| compound | system | theory | result |
|---|---|---|---|
| 4H-CSi | N<sub>C</sub>-Be<sub>Si</sub> associate, 4H, charge 0, S = 1/2, hexagonal C and Si sites, approx. Cs symmetry | r2SCAN on HSE06 geometries | net spin on all the Be atoms 0.06 electrons; net spin on all the C atoms 0.90 electrons; net spin on all the N atoms 0.01 electrons; net spin on all the Si atoms 0.04 electrons |
| monoclinic Ga<sub>2</sub>O<sub>3</sub> | F<sub>O</sub>-Be<sub>Ga</sub> associate, q = +1, S = 1/2, Ga site (4 O neighbors, d<sub>avg</sub> = 1.84 Å) and O site (3 Ga neighbors, d<sub>avg</sub> = 1.91 Å), point group ~C1 | PBEsol on HSE06 geometries | net spin on all the Be atoms 0.00 electrons; net spin on all the F atoms 0.01 electrons; net spin on all the Ga atoms -0.02 electrons; net spin on all the O atoms 1.01 electrons |